Simulation summary

the reaction CH3CHCH2* → CH2CHCH2* + H* on Ni-terminated δ-Ni2Si(100) (axes b < a < c) by harmonic transition-state theory on rev-vdW-DF2 (remark: this method missed its lab check on barriers) -> log10 of the forward rate constant in s⁻¹ (200 °C) 6.7, log10 of the forward rate constant in s⁻¹ (300 °C) 7.7, log10 of the forward rate constant in s⁻¹ (400 °C) 8.4, log10 of the backward rate constant in s⁻¹ (300 °C, per site at unit coverages) 8.8, log10 of the reaction probability per collision from the gas (300 °C) 0.0